DFT results

## the gas-phase dissociation NiFCl⁺ → NiF + Cl⁺
ωB97M-V//ωB97X-D3(BJ) results
remark: not checked against measurements; a ground state's spin is unsure
energy of dissociation at 0 K: 5.42 eV